Simulation summary

formula, space group, case, theory, result
trigonal Ti3Nb2Mn7, P-3m1, "double counting: fixed, bands: r2scan, kelvin: 600", "r2SCAN+DMFT at 600 K with a fixed double counting, paramagnetic", DMFT spectral gap in the paramagnetic state 0.0 eV; largest long-lived local moment along one axis in paramagnetic DMFT 0.83 μB; largest instantaneous local magnetic moment along one axis from DMFT 2.22 μB
rhombohedral Pd3Se2, R32, -, "PBEsol+DMFT at 600 K with a fixed double counting, paramagnetic", DMFT spectral gap in the paramagnetic state 0.0 eV; correlation-induced mass enhancement calculated with DMFT 1.08; Sommerfeld parameter γ per f.u. in dynamical mean-field theory (DMFT) 5.1 mJ/(mol K²); largest instantaneous local magnetic moment along one axis from DMFT 0.83 μB; largest long-lived local moment along one axis in paramagnetic DMFT 0.04 μB